formula & space group & theory & result \\
\hline
triclinic W2NCl8 & #2 & HSE06 & sizes of the largest moments within atomic spheres (W) 0.22 μB; sizes of the largest moments within atomic spheres (N) 0.14 μB \\
Sb4As3 & R-3m & r²SCAN+rVV10 & volume 26.7 Å³/atom \\
monoclinic CrTaO4 (chromium(III) tantalate) & #13 & HSE06 & sizes of the largest moments within atomic spheres (Cr) 2.47 μB \\
tetragonal Ba2Pd3AuGa4 & #115 & r2SCAN & shear modulus 14.4 GPa; Young's modulus 40.5 GPa; Poisson ratio 0.41; density 8.20 g/cm³; hydrostatic bulk modulus 73.9 GPa; universal anisotropy index 4.4 \\